Calculated properties

RPBE gives rutile IrO2 a density of states within about 0.4 eV of the Fermi energy of 0.471 states/eV per atom.
DFT (LDA) predicts that Br substituting for Te (3-fold site) in PbSb2Te4 in R-3m (1 in 16) has a ΔE_sub of -0.37 eV.
DFT (PBE) gives the (10-10) surface of 6H-ZnS in P63mc (7.8 Å film) a surface energy per unit area of 0.72 J m-2.
PW91 gives a Ge2Si(100) slab in Pmn21, No. 31 (6.0 Å layer with hydrogen surface passivation) a theoretical bandgap energy of 1.60 eV.
DFT (PBE) predicts that Sn_Al (next to 6 Al, 2 Ta and 4 Ti) in Al2TaTi in P2/m, No. 10 (substituted fraction x = 1/18) has a ΔE_sub of 0.28 eV.
HSE06@PBE predicts that Cd3CaRb4Cl12 in Im-3m, No. 229 has a theoretical bandgap energy of 4.19 eV.
DFT (r2SCAN) gives Na4MgZnSi2O8 in P1 a cell volume per atom of 12.5 A^3/atom.
rev-vdW-DF2 gives ordered MoTe1.5S0.5 in Cm, No. 8 a cell volume per atom of 23.6 A^3/atom.